silicon, Co$_{Si}$, charge -1, spin 1, about Cs symmetry, nucleus: Si with 4 Si at 2.34 to 2.36 Å, 5.93 Å from the atom with the most spin; HSE06 (remark: the isotropic part lacks core polarization); weakest principal silicon-29 hyperfine coupling -6.29 MHz; ²⁹Si principal hyperfine coupling constant (intermediate in magnitude) -6.52 MHz; largest-magnitude principal value of the ²⁹Si hyperfine tensor -8.97 MHz
4H-silicon carbide in P6$_{3}$mc, hexagonal, (F$_{C}$–O$_{i}$) defect complex, 4H polytype, charge 0, spin 1/2, on the quasi-cubic site of C, about Cs symmetry, nucleus: Si with 1 F at 1.77 Å and 3 C at 1.84 to 1.85 Å, with the most spin, mean of 2 alike; HSE06 (remark: probably depends on the cell's size; the isotropic part lacks core polarization); weakest principal silicon-29 hyperfine coupling -32.1 MHz; ²⁹Si principal hyperfine coupling constant (intermediate in magnitude) -32.7 MHz; largest-magnitude principal value of the ²⁹Si hyperfine tensor -90.7 MHz